Calculations on the (11-20) facet of gallium aluminum antimonide (GaAl2Sb3) (P3m1, no. 156) (4.3 Å slab) with HSE06 yield a theoretical smallest direct gap of 1.975 eV.
Calculations on Pt substituting for Pd in PdTe2 (Pa-3) (1 in 8) with PBEsol yield a lattice constant a of 6.567 Å, a mean distance from the doped site to its 6 nearest neighbours of 2.702 Å and a change in volume per atom of 0.104 %.
With PBEsol, we obtain for C2 Ge1 O8 Si1 (P1, no. 1) (remark: doubtful: the cell and its end members may not have kept one structure) an energy of mixing from SiCO4 and GeCO4 in the P1 structure of 9.262 meV/atom.
With WC, we obtain for the zinc-blende aluminum antimonide(110) surface (10.9 Å slab) (remark: doubtful: it includes the strain energy of another functional's geometry) a surface energy of 0.64 J/m2.
With PBE+D3(BJ), we obtain for As3 Ga2 In3 P2 (R3m, no. 160) (remark: doubtful: it includes the strain energy of another functional's geometry) a formation energy of -0.22 eV/atom.
With r2SCAN, we obtain for the (100) facet of hafnium titanium nitride (HfTi5N6) (C2/m, no. 12) (13.5 Å slab) (remark: doubtful: it includes the strain energy of another functional's geometry) a surface energy of 2.95 J/m2.
Calculations on the Al1 As1 Ga3 P3(11-20) surface (R3m, no. 160) (3.9 Å slab) with SCAN yield a theoretical smallest direct gap of 2.294 eV.
Calculations on La substituting for Sr in SrGa2Al2 (C2/m) (16.7% La) with PBEsol yield a density of states within about 0.4 eV of the Fermi level of 0.295 states/eV per atom.
With HSE06@PBE, we obtain for the aluminium tantalate(100) surface (C2/m, no. 12) (5.8 Å slab) an electron affinity of 2.55 eV.
With HSEsol, we obtain for a neutral Sn vacancy (site 1 of 2) in Sn3GeO8 (Cmmm) (48-atom cell) a theoretical widest gap near the Fermi level of 1.645 eV, a theoretical gap between filled and empty levels of 0.000 eV, a net spin moment of the cell of 4 μB and a largest spin moment on one atom of 0.554 μB.
Calculations on Li8PNH2 (I-4) with PBEsol yield a volume of 11.8 Å³/atom.
Calculations on a neutral Ga monovacancy (VGa) (site 2 of 3) in indium gallium telluride (InGa3Te4) (P3m1, no. 156) (32-atom host supercell, chemical potentials taken from the elemental phases) with PBE+D3(BJ) yield a formation energy of 1.79 eV.